Calculated properties

SrPbMo2O8 (strontium lead molybdenum oxide) (space group I-4, #82); PET-OMAD-S (machine-learned potential); vt (polycrystal): 2.196 km s⁻¹; θD from elastic constants: 300.0 K
CuAu-ordered Ga2PAs, +1.5% biaxial strain in the (001) plane; PBEsol; vt (polycrystal): 3.161 km s⁻¹; θD from elastic constants: 374.0 K
MgGeN2 (space group R3m, #160), -1.2% biaxial strain in the (0001) plane; PBEsol; vt (polycrystal): 4.002 km s⁻¹; θD from elastic constants: 585.4 K
Mg3ZnS4 (space group P-43m); PET-OMAD-S (machine-learned potential); vt (polycrystal): 2.776 km s⁻¹; θD from elastic constants: 333.3 K
BeSO4 (space group I-4), +1% biaxial strain in the (001) plane; PBEsol; vt (polycrystal): 3.659 km s⁻¹; θD from elastic constants: 520.5 K
wurtzite CdS (space group P63mc, #186); PBEsol; vt (polycrystal): 1.887 km s⁻¹; θD from elastic constants: 217.2 K; vs expt.: transverse speed of sound 1800 m/s (hexagonal, point group 6mm, single crystal, shear mode), Debye temperature 219 K
YLu2B6 (yttrium lutetium boride) (space group R-3m, #166); PET-OMAD-S (machine-learned potential); vt (polycrystal): 4.263 km s⁻¹; θD from elastic constants: 627.4 K
NbMo3 (space group Cmmm); PBEsol; vt (polycrystal): 3.325 km s⁻¹; θD from elastic constants: 441.1 K